vdW-DF-cx predicts that a (100)-oriented surface of ordered W0.5Mo0.5 [Cmmm, no. 65] (11.0 Å thick film) has an electron work function of 4.22 eV.
RPBE predicts that a (11-20)-oriented surface of HfZrCN [R3m, no. 160] (9.8 Å thick film) has an electron work function of 3.00 eV.
r2SCAN predicts that a (0001) thin film of vanadium disilicide (thickness ≈ 8 Å, W substituted for the outermost V) has an electron work function of 4.37 eV.
PBEsol gives a (11-20)-oriented surface of AlCu [P-6m2, no. 187] (6.9 Å thick film) an electron work function of 4.23 eV.